Calculated properties

DFT-PBEsol predicts that Pb6Sn4SeS3Te6 (space group C2) (remark: doubtful: the cell and its end members may not have kept one structure) has a mixing enthalpy with respect to Imm2 Pb3Sn2Se2Te3 and Imm2 Pb3Sn2S2Te3 of 0.707 meV per atom. DFT-PBEsol gives Pb3Sn2SeSTe3 (space group C2) (remark: doubtful: the cell and its end members may not have kept one structure) a mixing enthalpy with respect to Imm2 Pb3Sn2Se2Te3 and Imm2 Pb3Sn2S2Te3 of 0.473 meV per atom.